Calculated properties

compound & space group & system & method & remark & result \\
\hline
Ba3P4 & Cc & Y substituting for Ba (site 2 of 2), 1 in 12 & PBE & - & substitution energy E_sub 0.48 eV \\
(11-20) InGa4As5 surface & R3m, no. 160 & 4.1 Å slab & LDA & doubtful: it includes the strain energy of another functional's geometry & surface energy γ 0.60 J/m² \\
InGaSeTe & - & Ge substituting for Ga in a sheet, 1 in 9 & PBEsol & - & lattice parameter a 4.033 Å; out-of-plane distance between the outermost atoms 5.204 Å; average distance from the dopant site to its 4 nearest neighbors 2.622 Å; relative variation of the area per atom 0.970 % \\
HfPdSi & Pnma, no. 62 & Sb at the Si position (SbSi), 1 out of 8 & PBEsol & doubtful: it includes the strain energy of another functional's geometry & substitution energy E_sub 1.46 eV \\